Calculated properties

crystal & space group & theory & remark & result \\
\hline
tetragonal Mo₈N₅ & P4̄m2 & DFT (r2SCAN) & the magnetic order is undecided & net magnetic moment 0.00 μB per atom \\
monoclinic FeNiB(001) surface & C2 & DFT (r2SCAN) & on the second side of (001), O next to Fe and Ni, H to B and Fe & energy of H2O's fragments side by side in r2SCAN -0.80 eV \\
Mg2Ti3Pd17Au6 & R-3m & DFT (r2SCAN) & - & shear modulus 58 GPa; Young's modulus 156 GPa \\
triclinic (VO)₂(SO₄)₂·H₂O & P1̄ & r²SCAN+U+rVV10 & the magnetic order is undecided & largest atomic moment 0.73 μB; magnetisation 0.11 T; lead of parallel spins over the best other order 0.0 meV per magnetic atom \\